First-principles data

DFT (r2SCAN) run on tetragonal PtNi2Co (P4/mmm) finished: density = 12.84 g/cm³, energy above competing phases = 14 meV/atom, cohesive energy = 5.02 eV/atom, states at Fermi level = 0.90 per eV per atom
DFT (r2SCAN) run on Ni16Ge15Te (Pm) finished: density = 8.03 g/cm³, energy above competing phases = 57 meV/atom, cohesive energy = 4.42 eV/atom, states at Fermi level = 0.33 per eV per atom